{"compound": "clean (001) face of TiSi2 in the C54 structure", "system": "surface Ti atom (bonded to 8 Si, and to O of the adsorbate; level with the adsorbate-free surface's top heavy atom; one of 2 alike) beside intact adsorbed acetic acid, coverage 0.64 per nm²", "method": "RPBE ΔSCF on r2SCAN+rVV10 geometries", "remark": "its lab check passed, but had no case like this; the thin slab distorts; the surface is metastable, as it has a lower form", "Ti 2p3/2 core-level shift with respect to the substrate line [eV]": 0.51}
{"compound": "bare, unpassivated (100) TiN", "system": "surface Ti atom (bonded to 5 N, and to S of the adsorbate; 0.1 Å below the adsorbate-free surface's top heavy atom) beside intact adsorbed BuSH, coverage 0.86 per nm²", "method": "r2SCAN ΔSCF on r2SCAN+rVV10 geometries", "remark": "its lab check passed, but had no case like this", "Ti 2p3/2 core-level shift with respect to the substrate line [eV]": 0.08, "initial-state contribution to the Ti 2p3/2 core-level shift relative to the substrate peak [eV]": 0.16, "screening component of the substrate-referenced titanium 2p3/2 binding-energy shift [eV]": -0.08}